formula & symmetry & system & theory & result & expt. \\
\hline
ErCCl & C2/m & - & r2SCAN & volume 19.8 Å³ per atom & - \\
potassium metatitanate & Cmcm & gap: G0W0 & the Bethe-Salpeter equation (on r²SCAN's bands) & binding energy of the lowest singlet exciton by the Bethe-Salpeter equation 1.643 eV; height of the first bright exciton above the lowest singlet 15 meV; separation of the lowest singlet from the first that isn't dark 15 meV; total oscillator strength of the first bright exciton 0.59 per nm³; best-polarised oscillator strength of the first bright exciton 1.8 per nm³; height of the lowest singlet exciton above the lowest triplet 63.2 meV & - \\
Nb₂FeC & P6₃/mmc & - & r2SCAN & volume 13.9 Å³ per atom & - \\
Cs₃SbS₃ & P2₁3 & - & r²SCAN+rVV10 & volume 38.1 Å³ per atom & - \\
K2TiO2S & C2/c & - & HSE06 & computed band gap 3.85 eV & - \\
Ba3(BO3)As & P63/mmc & - & r2SCAN & computed band gap 1.82 eV & - \\
ordered LiGe₀.₅Si₀.₅ & P4/mmm & - & PBE & volume 14.9 Å³ per atom & - \\
CsGeTaS₅ & P1 & - & HSE06 & computed band gap 2.14 eV & CsGeTaS5 (triclinic): band gap = 1.99 eV \\